First-principles data

| Formula | System | Functional | Remark | Highest filled level relative to the wurtzite phase's (aligned at the anions) [eV] | Lowest empty level relative to the wurtzite phase's (aligned at the anions) [eV] |
|---|---|---|---|---|---|
| B1-phase AlN with Zn occupying 25% and Mo occupying 8.33% of cation sites | fully relaxed, single Al₃₂Zn₁₂Mo₄N₄₈ SQS | HSE06 on r²SCAN+rVV10 geometries | not checked against measurements; an electronic state is unsure | -0.64 | 0.28 |
| zinc blende GaN with Zn on 25% of the cation sites and Sn on 25% of the cation sites | stress-free, one quasi-random Ga24Zn12Sn12N48 cell | HSE06 on r²SCAN+rVV10 geometries | not checked against measurements | -0.11 | -0.08 |
| zinc blende AlN with Sr on 25% of the cation sites and Sn on 25% of the cation sites | stress-free, one quasi-random Al24Sr12Sn12N48 cell | HSE06 on r²SCAN+rVV10 geometries | not checked against measurements | -0.08 | -0.02 |